DFT results

- orthorhombic IrSi (#62), Ru-on-Ir substitution: r²SCAN Bader charge of Ru -0.57 e, magnetic moment of Ru 0 μB, relaxation volume -0.9 Å³, shortest Ru-Si distance 2.42 Å, shortest Ru-Ir distance 2.84 Å
- trigonal Ni2Al3 (#164), Ru diffusing by the vacancy mechanism, on the Al sublattice, in a pair with one Al vacancy: r²SCAN Bader charge of Ru (at the transition state) -0.63 e, magnetic moment of Ru (at the transition state) 1.21 μB, relaxation volume (at the transition state) -3.6 Å³, shortest Ru-Ni distance (at the transition state) 2.38 Å, shortest Ru-Al distance (at the transition state) 2.57 Å
- Ru(0001) surface with a monolayer of hydrogen adsorbed at fcc hollow sites, surface Ru atom (bonded to 2 H and 9 Ru; level with the adsorbate-free surface's top heavy atom) beside reacted SiH2(NEt2)2 (turned into C8H23N2Si (with H from the slab, on Ru)), θ = 0.63 nm⁻²: r2SCAN on r2SCAN+rVV10 geometries (remark: other products may be lower) Bader charge of Ru (ground state) 0.09 e, Bader charge of Ru (with the core hole, counting its charge) -0.22 e